Computed values

crystal & symmetry & system & functional & remark & result & experiment \\
\hline
Mg3 Se2 Te1 & Immm & - & WC & - & frequency of the lowest Γ-point optical mode (negative values denote imaginary frequencies) 77.70 1/cm & - \\
Hf3 Zn5 & Pmmm & - & OFR2 & doubtful: it includes the strain energy of another functional's geometry & formation energy per atom -0.17 eV per atom & - \\
Al3 B3 N5 Sb1 & Cm & - & DFT (LDA) & - & formation energy per atom -0.72 eV per atom & - \\
chalcopyrite CdSnAs2 & I-42d & -1.5% biaxial strain in the (110) plane & DFT-PBEsol & - & lattice constant a 6.102 angstrom; lattice constant c 11.83 angstrom; ρ 5.747 g/cm³; nearest-neighbor distance averaged over all atoms 2.607 angstrom; shortest Cd–X distance (X in the first shell) 2.613 angstrom; largest Cd–ligand distance in the first coordination shell 2.628 angstrom & unstrained CdSnAs2 (chalcopyrite, I-42d): a = 6.092 Å (X-ray diffraction), density = 5.72 g/cm³ \\
Al1 Co1 Er1 Ga1 & Cmc2₁ & - & DFT-PBEsol & - & net magnetic moment μ 0.69 Bohr magnetons per atom & - \\
I3 In1 Pb1 & Cmcm & - & LAK & - & volume per atom 44.9 Å3/atom & - \\
FeB2 & P6/mmm & - & vdW-DF2 & doubtful: it relaxed to a cell whose proportions differ from the given one's by over 8% & bulk modulus K 216 GPa & - \\
Fe5 Si1 & P3̄m1 & under biaxial strain of +1% in the (0001) plane, other dimensions fixed & WC & - & D(E) averaged from about 0.2 eV below to about 0.2 eV above E_F 0.747 states/eV per atom; spin polarization ratio near the Fermi energy -23.05 %; highest spin moment of any atom 2.388 μB; energy difference ΔE with respect to the unstrained lattice 3.445 meV atom⁻¹; mean biaxial stress (tension positive) 5.205 GPa & - \\